Simulation summary

rhombohedral BaTiO₃ (R3m, #160), fluorine incorporated on the oxygen sublattice, using elemental reference phases for the atomic chemical potentials by HSE (remark: not checked against measurements) => formation energy with Fermi level in mid gap -1.99 eV, most stable charge with Fermi level in mid gap 1 e, formation energy with Fermi level at valence band top (charge +1) -4.13 eV, formation energy with Fermi level at valence band top (charge 0) -0.56 eV
I in place of one Si atom in the top plane of the Ru/Si-terminated CsCl-type RuSi(110) surface, iodine relaxes away from the ideal site by r²SCAN+rVV10 on rescaled rev-vdW-DF2 geometries (remark: the same calculation in rev-vdW-DF2 missed its lab check on pure metals) => substitution energy (I taken from gaseous HI minus ½ H2, Si returned to solid Si) -0.15 eV, segregation energy (from the like site 4.2 Å deep, negative if this site is favored) -5.95 eV
N + Sb system (two neutral atoms in free space), lowest state found, referenced to the free atoms by scalar-relativistic MP2 (remark: not checked against measurements) => interaction energy (0.45 Å apart) 1017.0 eV, interaction energy (0.5 Å apart) 754.9 eV, interaction energy (0.6 Å apart) 426.3 eV, interaction energy (0.7 Å apart) 251.8 eV, interaction energy (0.8 Å apart) 155.3 eV, interaction energy (0.9 Å apart) 99.12 eV
gaseous Mo(O)Me4 by PBE0-D3(BJ) => Mo-O distance (centre to ligand) 1.658 Å, shortest Mo-C distance (centre to ligand) 2.117 Å, longest Mo-C distance (centre to ligand) 2.195 Å, intrinsic atomic orbital charge on the central Mo 1.48 e, Bader charge on the central Mo 2.09 e
N-decorated O vacancy near the interface of amorphous Al₂O₃ on amorphous InGaZn₄O₇, d_int = 5.2 Å (in a-Al₂O₃, from interface #1) by HSE (remark: one site in one model; not checked against measurements) => binding energy (positive if bound) relative to a free N atom (charge 0 before and after) 6.39 eV
RhF₄ adsorbed on the Rh(111) surface by optB88-vdW//rev-vdW-DF2 (remark: the same calculation in rev-vdW-DF2 missed its lab check) => adsorption energy (negative if bound) -4.11 eV, formation energy (against Rh(s), HF(g) and H2(g)) 0.63 eV
gas-phase ion-pair formation e⁻ + InMe(O2CH) → InMe⁺ + O2CH⁻ + e⁻ by CCSD(T)//ωB97X-D3(BJ) (remark: not checked against measurements) => thermochemical threshold energy at 0 K 6.93 eV
[Ge(C₄H₃O₆)(OH)₃]²⁻ anion in water, trigonal bipyramidal, singlet, ligand bound by 1 alcohol O and 1 carboxyl O, protonated at alcohol O; ligand, in any protonation state: L-tartrate by B3LYP-D4/C-PCM with no outer waters => bond length from Ge to the ligand's alcohol O 1.817 Å, bond length from Ge to the ligand's carboxyl O 2.027 Å, shortest bond length from Ge to hydroxide 1.806 Å, longest bond length from Ge to hydroxide 1.839 Å